First-principles data

| Compound | Case | Theory | N-N distance at the transition state (a bond that the reaction breaks) [Å] | Lower bound on the transition state's imaginary frequency [cm-1] |
|---|---|---|---|---|
| adsorbate-free Au(111) | reaction N2H4 → NH2* + NH2* (dissociative adsorption), 1.16 nm² cell | r2SCAN+rVV10 | 2.06 | 405 |